Computed values

Compound; Symmetry; System; Functional; E_vac − E_VBM [eV]
BaCuSi4O10 (Han blue); P4/ncc; (001) slab, terminated by a half-occupied layer of Ba over CuO4, from the bulk band edges; DFT-HSE06; 5.06
β-calcium nitride; -; (01-12) slab, terminated by Ca over N, from the bulk band edges; DFT-r2SCAN; 3.08